{"formula": "1144-type As4CaFe4K", "xc": "r2SCAN+rVV10", "net spin moment [μ_B/atom]": 0.0}
{"formula": "Hf2NbTe2", "sg": "I4/mmm", "xc": "r2SCAN+D4", "net spin moment [μ_B/atom]": 0.0}
{"formula": "FeAlMoO4", "sg": "Imma", "xc": "r2SCAN+U", "net spin moment [μ_B/atom]": 0.0}
{"formula": "Li3Ni2O5", "sg": "C2", "xc": "r2SCAN+U", "remark": "the magnetic order is undecided", "net spin moment [μ_B/atom]": 0.1}